Calculated properties

Formula; Space group; Case; Method; Remark; Result
Σ73 (981)[-111] symmetric tilt grain boundary in bcc W; -; -; r2SCAN meta-GGA; not checked against measurements; "work of separation relative to the crystal's relaxed free surfaces 5.37 J/m2; single-crystal cleavage work parallel to the boundary planes 7.31 J/m2"
gas-phase dissociation [(AlH3)2]⁺ → AlH3⁺ + AlH3; -; -; ωB97M-V//ωB97X-D3(BJ); not checked against measurements; ΔE of dissociation at 0 K 2.11 eV
amorphous In-Ga-Zn oxide (In:Ga:Zn = 3:1:1); -; "O vacancy (charge +1; the missing O was bonded to 4 In; nearest metals In at 1.9 Å, In at 2.1 Å, In at 2.3 Å, In at 2.8 Å and Zn at 3.8 Å)"; r2SCAN meta-GGA; "not checked against measurements; a learned potential made the glass; the structure isn't a minimum in HSE06; this form is never the stable one in HSE06"; "rms EPR linewidth ΔB_rms (whole pattern, In, Ga and H hyperfine structure) 225.9 mT; standard deviation of the complete electron paramagnetic resonance line shape from hyperfine coupling to all indium, gallium and hydrogen nuclei but the single largest contributor 91.3 mT; spin participation ratio (as a fraction of a cell of about 170 atoms) 0.062"
InGaZnO4 (amorphous, quench rate = 3 K/ps); -; "Zn atom (bonded to 4 O; 2.44 Å from the defect) at interstitial H (charge +1; as a hydroxyl; nearest metals Zn at 2.4 Å, Zn at 2.4 Å, In at 2.6 Å, Zn at 2.7 Å and In at 2.9 Å)"; r2SCAN meta-GGA; "such values missed their lab check; a learned potential made the glass"; "⁶⁷Zn quadrupole coupling constant (C_Q) -16.6 MHz; electric field gradient asymmetry parameter 0.51"
Zr2Ga3; Fdd2; relaxed using the r2SCAN functional, c the shortest axis and b the longest; r2SCAN + Boltzmann transport with a constant relaxation time; this method missed its lab check on Hall coefficients for a constant mean free path; "ordinary RH (B ∥ a, B → 0, 295 K) 1.80 ×10⁻¹⁰ m³/C; ordinary RH (B ∥ b, B → 0, 295 K) 0.414 ×10⁻¹⁰ m³/C; weak-field ordinary Hall constant at 295 K for a c-axis field (positive if hole-like) 6.01 ×10⁻¹⁰ m³/C; orientation-averaged normal Hall coefficient at 295 K (low field, negative for n-type conduction) 2.74 ×10⁻¹⁰ m³/C"
amorphous In-Ga-Zn oxide (In:Ga:Zn = 2:1:1); -; "O atom (bonded to 1 Ga and 3 Zn; 2.86 Å from the defect) at an O vacancy holding one H (charge +1; as H on metal; the missing O was bonded to 2 Ga and 1 Zn; nearest metals Ga at 1.9 Å, Zn at 1.9 Å, Ga at 2.4 Å, Ga at 2.4 Å and Ga at 3.4 Å)"; r2SCAN meta-GGA; "not checked against measurements; a learned potential made the glass; without the cell's charged background, about 0.2 eV higher per unit of positive charge; with the core hole its sign may differ"; "initial-state O 1s binding energy relative to the average for oxygen in the defect-free film 0.78 eV; change in the atom's initial-state O 1s binding energy on introducing the defect 0.24 eV"
amorphous WO3 with 4.1 OH per nm² (a model of tungsten's native oxide); -; trichloro(cyclopentadienyl)hafnium adsorbed, 1.46 nm² cell; r2SCAN+rVV10; one patch of a glass that a learned potential made; "nearest-neighbor distance from the molecule's Hf to surface O 2.19 angstrom; nearest-neighbor distance from the molecule's Cl to surface H 2.11 angstrom; maximum fractional increase in the molecule's Hf-Cl bond length upon adsorption 5 %; net molecular charge in the adsorbed state (Bader partitioning) 0.05 e"
gaseous HfCpH3; -; name: (cyclopentadienyl)trihydridohafnium; PBE0-D3(BJ)//ωB97X-D3(BJ); not checked against measurements; "vertical ionization potential 9.50 eV; adiabatic ionization energy (rearranged cation) 7.79 eV; vertical EA 0.18 eV; adiabatic electron affinity EA_ad 0.40 eV; first VDE of the corresponding monoanion 0.62 eV"